Simulation summary

LAK on r2SCAN geometries gives an O atom (bonded to 2 In and 1 Ga; 3.49 Å from the defect) at an O vacancy with one H 3.5 Å away (charge -1; as H on metal; the missing O was bonded to 3 In and 1 Ga; the metals nearest to the vacant site are In at 1.6 Å, In at 1.8 Å, In at 2.2 Å, Zn at 3.5 Å and Ga at 3.6 Å) in non-crystalline InGaZnO4 (remark: such values missed their lab check; a learned potential made the glass; metals trap two of the electrons, and in HSE06 such forms are almost never as stable as charge +1) an electric quadrupole coupling constant C_Q of the O-17 nucleus of 4.74 MHz.
RPBE//r2SCAN+rVV10 gives the etch reaction NiF2(s) + TMEDA(g) → NiF2(TMEDA)(g) (TMEDA = tetramethylethylenediamine) of NiF2 in its bulk form (P42/mnm) (remark: only r2SCAN+rVV10 has a lab check's verdict; another spin state is close in energy) an energy change of the overall reaction per etched atom of 0.31 eV.